r2SCAN+rVV10//rev-vdW-DF2 gives the reaction Mo((CH3)3CN)2Cl2* → Mo((CH3)3CN)2Cl* + Cl* on Mo(110) precovered with 11.4 O per nm² (1.75 nm² cell) (remark: the same calculation in rev-vdW-DF2 missed its lab check on clean surfaces' barriers; the layer has a lower arrangement that the search missed; the barrier may be too high, as the path starts above the reactants' lowest state; the layer rearranges into a higher form than its reference, and a lower one may exist) a saddle-point energy with respect to the gaseous reactant of -1.65 eV. RPBE//rev-vdW-DF2 predicts that the reaction Ru(acac)3* → Ru(acac)2* + acac* on Ru(0001) precovered with 5.0 CH3 per nm² (1.59 nm² cell, acac: acetylacetonate) (remark: the barrier may be too high, as the path starts above the reactants' lowest state; a lower path may have been missed) has a saddle-point energy with respect to the gaseous reactant of 5.09 eV.